First-principles data

- zero-bias MIM junction of FE Hf₀.₅Zr₀.₅O₂(111) (Pca2_1) with Ru(0001) on both sides, 6 cation planes thick, ordered alloy, hcp Ru strained to fit the film, single domain, polarization counted from cubic fluorite, with Ga in place of all the outermost cations and 1/2 O removed for each outermost cation at its top interface, polarized away from the top interface: r2SCAN+rVV10 (remark: not checked against measurements) polarisation perpendicular to the film for its central atomic structure at E = 0, relative to Fm-3m fluorite 28.9 μC cm⁻², D at the film center 28.3 μC cm⁻², out-of-plane strain ε_zz in the middle of the film (vs. bulk at the same in-plane lattice constants) 0.0 %, average out-of-plane polar cation–anion displacement in the bulk 0.17 Å
- a shorted capacitor of polar (Pca21) Hf0.5Zr0.5O2 (111) between Pt(111) electrodes, 6 cation planes thick, ordered alloy, fcc Pt strained to fit the film, abrupt single-domain model, polarization counted from cubic fluorite, with 1/2 H added for each outermost cation at its top interface, polarized away from the top interface: r2SCAN+rVV10 (remark: not checked against measurements) polarisation perpendicular to the film for its central atomic structure at E = 0, relative to Fm-3m fluorite 33.9 μC cm⁻², D at the film center 34.7 μC cm⁻², out-of-plane strain ε_zz in the middle of the film (vs. bulk at the same in-plane lattice constants) 0.0 %, average out-of-plane polar cation–anion displacement in the bulk 0.17 Å
- capacitor at V = 0 (film: wurtzite Ga₀.₆₇Sc₀.₃₃N (0001), both electrodes: HfN (111) with Hf termination), 8 cation planes across the film, ordered cation sublattice with zigzag chains of the minority species, film's in-plane lattice imposed on NaCl-type HfN, no domain walls: r2SCAN+rVV10 (remark: not checked against measurements; an interface reacted) out-of-plane polarization P_z of the film's central structure, evaluated at zero field with the nonpolar layered hexagonal phase as the reference 116.6 μC cm⁻², out-of-plane strain ε_zz in the middle of the film (vs. bulk at the same in-plane lattice constants) 0.4 %